First-principles data

otherwise H-passivated Si(110) surface, reaction SiCl2(g) → SiCl2* (addition to dangling bonds; the Si atom bridges the two sites) at two bonded surface atoms (bare Si and bare Si), A = 1.25 nm² per surface cell by RPBE//r2SCAN+rVV10 (remark: not checked against measurements) => energy change on going from the separated reactants to the product -1.46 eV
amorphous HfO2 with 6.7 OH per nm², tricarbonyl(trimethylenemethane)ruthenium adsorbed on a full inhibitor layer of (dimethylamino)trimethylsilane (bound by SiMe3(NMe2) + H* → SiC3H9* + C2H7N; 2.5 per nm²), less one molecule per cell,, 1.19 nm² cell by r2SCAN+rVV10 (remark: one patch of a glass that a learned potential made) => shortest carbon–hydrogen distance, from the molecule to the surface 2.45 Å, elevation of the precursor's Ru above the highest non-hydrogen atom of the undisturbed layer -0.9 Å, adsorbate net charge from Bader analysis -0.01 e
InGaZnO4:W (R3m, 25% substitution on the In site, [W] = 3.1×10²¹ cm⁻³), ordered uncharged dopants in a crystal with separate gallium and zinc layers, r2SCAN-optimized lattice of the undoped material, spin-orbit effects ignored by DFT (r2SCAN) (remark: the same calculation in HSE06 missed its lab check; dopant states pin the Fermi level, so the carrier count is an estimate) => Burstein–Moss shift of the undoped host at the same electron concentration in the rigid-band approximation 0.921 eV, optical effective mass for the same electron doping modeled by a rigid Fermi-level shift in the undoped host 0.375 m₀, bare plasma frequency ω_p of the pristine host under rigid-band n-type doping to the same carrier density 1.54 eV
S substituting for Al at the coincidence interface of RuAl(110) with Ti(0001), substituting on the most open Al site, one solute atom per 1.26 nm², matched at 10:18 surface cells, rotated by 5.3°, Ti strained by -2.2% and -4.2% by DFT (r2SCAN) (remark: not checked against measurements; an idealized interface, with no sites tried inside the Ti) => E_seg relative to a substitutional site in bulk RuAl (negative if bound) -0.44 eV